Simulation summary

At the rev-vdW-DF2 level, MoReS4 (molybdenum rhenium sulfide) (P-6m2, no. 187) shows a ΔEf of -0.71 eV per atom.

At the MACE-MPA-0 (machine-learned potential) level, Sn2BiTaO6 (tin bismuth tantalum oxide) (Pmm2, no. 25) (remark: doubtful: it includes the strain energy of another functional's geometry) shows a ΔEf of -1.84 eV per atom.

According to PET-OMat-S (machine-learned potential), MnNiGeSn (F-43m, no. 216) has a ΔEf of 0.25 eV per atom.

At the SevenNet-l3i5 (machine-learned potential) level, Zr4Ni3P8 (zirconium nickel phosphide) (P-4m2, no. 115) shows a ΔEf of -0.98 eV per atom.

According to optB88-vdW, Al3B5As8 (Pmm2) (remark: doubtful: it includes the strain energy of another functional's geometry) has a ΔEf of 0.38 eV per atom.

At the LDA level, B3AlP3As (P3m1, no. 156) (remark: doubtful: it includes the strain energy of another functional's geometry) shows a ΔEf of -0.18 eV per atom.

According to PBE, InAuO (indium gold oxide) (P4/mmm, no. 123) has a ΔEf of 0.03 eV per atom.

At the PBE level, Sb2GaP2As (P3m1, no. 156) shows a ΔEf of 0.09 eV per atom.

According to PBEsol, ZrSiC2 (P63mc, no. 186) (remark: doubtful: it includes the strain energy of another functional's geometry) has a ΔEf of 0.03 eV per atom.

According to optB86b-vdW, orthorhombic tungsten monoboride (remark: doubtful: it includes the strain energy of another functional's geometry) has a ΔEf of -0.35 eV per atom. Experimentally, WB (α, tetragonal Bg α-MoB-type, I41/amd) has a formation enthalpy of -63 kJ/mol (298 K).

According to PBE, ScGa2AlO6 (R3) has a ΔEf of -2.53 eV per atom.

According to PBEsol, Li2BiNbO6 (lithium bismuth niobium oxide) (R3, no. 146) has a ΔEf of -1.92 eV per atom.

At the PBEsol level, CuAuZn2Ge2 (copper gold zinc germanide) (R3m, no. 160) shows a ΔEf of -0.03 eV per atom.

At the MACE-MPA-0 (machine-learned potential) level, TlNbO4 (thallium niobium oxide) (Cmmm, no. 65) shows a ΔEf of -1.87 eV per atom.

At the PBE+D3(BJ) level, a sheet of CdInAlS4 (remark: doubtful: it includes the strain energy of another functional's geometry) shows a ΔEf of -0.76 eV per atom.

At the PET-OMat-S+D3(BJ) (machine-learned potential) level, ordered WS1.5Se0.5 (P21/m, no. 11) shows a ΔEf of -0.85 eV per atom.